| compound | symmetry | system | theory | substitutional energy [eV] |
|---|---|---|---|---|
| ZrFe4Au | F-43m, No. 216 | Mn replacing Fe, 1-in-16 replacement | r2SCAN | 0.22 |